{"compound": "Cu3Ba2O4Cl2", "space_group": "I4/mmm", "method": "revPBE", "calculated band gap [eV]": 0.0}